DFT results

According to rev-vdW-DF2, the reaction MoH(Cp)* → Mo(Cp)* + H* on Mo/Si-terminated tetragonal MoSi2(110) has a Mo-H distance in the transition state (breaking bond) of 2.71 Å, a magnitude of the transition state's imaginary frequency (rigid slab) of 304 cm-1, a net Bader charge on the adsorbate in the transition state of -0.10 e and a zero-point correction to the forward barrier of -0.05 eV.